- MgO (Fm$\bar{3}$m), vanadium at the Mg position, net spin 0 μB at charge +3 and 1 μB at charge +2: HISS (remark: such values missed their lab check) relaxation energy in charge state +3, from the equilibrium geometry of charge state +2 1.19 eV, electron–phonon coupling strength (Huang–Rhys factor) in charge state +3, from the geometry of charge state +2 15, ħΩ (charge +3, +3/+2 configuration coordinate) 74 meV, relaxation energy in charge state +2, from the equilibrium geometry of charge state +3 1.23 eV, electron–phonon coupling strength (Huang–Rhys factor) in charge state +2, from the geometry of charge state +3 16, ħΩ (charge +2, +3/+2 configuration coordinate) 72 meV
- 3C-SiC (F-43m), Ir on Si's site, net spin 0 μB at charge +1 and 1 μB at charge 0: HISS (remark: such values missed their lab check) relaxation energy in charge state +1, from the equilibrium geometry of charge state 0 0.34 eV, electron–phonon coupling strength (Huang–Rhys factor) in charge state +1, from the geometry of charge state 0 4.7, ħΩ (charge +1, +1/0 configuration coordinate) 64 meV, relaxation energy in charge state 0, from the equilibrium geometry of charge state +1 0.33 eV, electron–phonon coupling strength (Huang–Rhys factor) in charge state 0, from the geometry of charge state +1 4.4, ħΩ (charge 0, +1/0 configuration coordinate) 66 meV
- diamond cubic Si (Fd-3m), Ge on Si's site next to Pt on Si's site, net spin 0 μB at charge +2 and 1 μB at charge +1: DD-r2SCAN (remark: the pair isn't bound at some charges; such values missed their lab check) relaxation energy in charge state +2, from the equilibrium geometry of charge state +1 0.12 eV, electron–phonon coupling strength (Huang–Rhys factor) in charge state +2, from the geometry of charge state +1 7.9, ħΩ (charge +2, +2/+1 configuration coordinate) 15 meV, relaxation energy in charge state +1, from the equilibrium geometry of charge state +2 0.10 eV, electron–phonon coupling strength (Huang–Rhys factor) in charge state +1, from the geometry of charge state +2 6.4, ħΩ (charge +1, +2/+1 configuration coordinate) 15 meV
- alpha-Al2O3 (R-3c), interstitial Ag, net spin 1 μB at charge 0 and 0 μB at charge -1, in a metastable form at charge 0: DD-r2SCAN (remark: one charge is never the lowest (negative U); such values missed their lab check) relaxation energy in charge state 0, from the equilibrium geometry of charge state -1 2.01 eV, electron–phonon coupling strength (Huang–Rhys factor) in charge state 0, from the geometry of charge state -1 60, ħΩ (charge 0, 0/-1 configuration coordinate) 29 meV, relaxation energy in charge state -1, from the equilibrium geometry of charge state 0 1.94 eV, electron–phonon coupling strength (Huang–Rhys factor) in charge state -1, from the geometry of charge state 0 39, ħΩ (charge -1, 0/-1 configuration coordinate) 44 meV
- rutile GeO2 (P42/mnm), N on O's site, net spin 1 μB at charge +4 and 0 μB at charge +3, in a metastable form at charge +3: HSE06 (remark: it has rearranged away from the named sites; the same atoms are lower as another defect; one charge is never the lowest (negative U); such values missed their lab check) relaxation energy in charge state +4, from the equilibrium geometry of charge state +3 1.52 eV, electron–phonon coupling strength (Huang–Rhys factor) in charge state +4, from the geometry of charge state +3 33, ħΩ (charge +4, +4/+3 configuration coordinate) 41 meV, relaxation energy in charge state +3, from the equilibrium geometry of charge state +4 1.79 eV, electron–phonon coupling strength (Huang–Rhys factor) in charge state +3, from the geometry of charge state +4 33, ħΩ (charge +3, +4/+3 configuration coordinate) 49 meV
- hexagonal La$_{2}$O$_{3}$ (P$\bar{3}$m1), Fe at the La position (Fe$_{\mathrm{La}}$), net spin 7 μB at charge +2 and 6 μB at charge +1: HISS (remark: such values missed their lab check) relaxation energy in charge state +2, from the equilibrium geometry of charge state +1 1.13 eV, electron–phonon coupling strength (Huang–Rhys factor) in charge state +2, from the geometry of charge state +1 54, ħΩ (charge +2, +2/+1 configuration coordinate) 17 meV, relaxation energy in charge state +1, from the equilibrium geometry of charge state +2 1.37 eV, electron–phonon coupling strength (Huang–Rhys factor) in charge state +1, from the geometry of charge state +2 56, ħΩ (charge +1, +2/+1 configuration coordinate) 21 meV
- monoclinic HfO$_{2}$ (P2$_{1}$/c), Sn–H defect pair (Sn$_{\mathrm{Hf}}$–H$_{\mathrm{i}}$), net spin 0 μB at charge -1 and 1 μB at charge -2, in a metastable form at charge -1: r2SCAN (remark: one charge is never the lowest (negative U); the pair isn't bound at some charges; from an extrapolated curve; such values missed their lab check) relaxation energy in charge state -2, from the equilibrium geometry of charge state -1 0.95 eV, electron–phonon coupling strength (Huang–Rhys factor) in charge state -2, from the geometry of charge state -1 22
- zincite (ZnO), Cu–vacancy defect pair (Cu$_{\mathrm{Zn}}$–V$_{\mathrm{O}}$), net spin 1 μB at charge +2 and 0 μB at charge +1: HSE06 (remark: such values missed their lab check) relaxation energy in charge state +2, from the equilibrium geometry of charge state +1 0.88 eV, electron–phonon coupling strength (Huang–Rhys factor) in charge state +2, from the geometry of charge state +1 26, ħΩ (charge +2, +2/+1 configuration coordinate) 29 meV, relaxation energy in charge state +1, from the equilibrium geometry of charge state +2 0.80 eV, electron–phonon coupling strength (Huang–Rhys factor) in charge state +1, from the geometry of charge state +2 25, ħΩ (charge +1, +2/+1 configuration coordinate) 27 meV